[MS2] CoGa2O4 (Fd-3m), on the lattice of MnGa2O4: magnetic moment per atom = 0.0 Bohr magnetons per atom
[PBE] Sc₃FeBC₃ (Cm, No. 8): magnetic moment per atom = 0.1 Bohr magnetons per atom
[HSE03] NiO (R-3m): magnetic moment per atom = 0.0 Bohr magnetons per atom
[r2SCAN+rVV10] SrNi₅ (P6/mmm, No. 191): magnetic moment per atom = 0.4 Bohr magnetons per atom
[PBEsol] SrFePt (Imma, No. 74), +1.2% uniaxial strain along [100]: magnetic moment per atom = 0.9 Bohr magnetons per atom
[PBE] CdMn₂ZnTe₄ (R3m, No. 160), +1.6% uniaxial strain along [11-20]: magnetic moment per atom = 1.2 Bohr magnetons per atom
[PBE+U] Sr₄Co₂In₂O₉ (Fmmm, No. 69): magnetic moment per atom = 0.0 Bohr magnetons per atom
[PBEsol] Fe₂PtPd (P4/mmm, No. 123), spins alternating (001) planes: magnetic moment per atom = 0.0 Bohr magnetons per atom